DFT results

Crystal; Theory; Remark; GB energy [J m-2]
(41-53) twin boundary of TaN in its WC-type structure; DFT-PBEsol; "not checked against measurements; a lower structure may exist"; 3.183